We ran r²SCAN on a (10-10) slab of rhombohedral Sc2Rh4ZnSn (No. 166) (6.4 Å thin film) and found that its computed electronic band gap is 0.00 eV. We ran HSE on rhombohedral CsAcS2 (No. 160) and found that its computed electronic band gap is 3.78 eV. We ran r²SCAN on monoclinic EuI2 (europous iodide) (No. 14) and found that its computed electronic band gap is 1.12 eV. When an isolated sheet of trigonal Ge2Bi2Se5 (No. 164) (1L) is calculated with HSE, the computed electronic band gap is 1.08 eV.